Within r2SCAN+rVV10, tricarbonyl(trimethylenemethane)ruthenium adsorbed on a full inhibitor layer of butanal (bound by butanal → C4H7O* + ½ H2; 4.0 per nm²), less one molecule per cell, on bare W(110) surface (cell footprint 1.48 nm²) (remark: it binds more strongly between the inhibitors) is found to have a nearest-neighbour distance from the molecule's O to surface W of 2.30 Å, a z(Ru, precursor) − z(top heavy atom, undisturbed layer) of 0.5 Å and a net Bader charge of the adsorbed molecule of -0.09 e.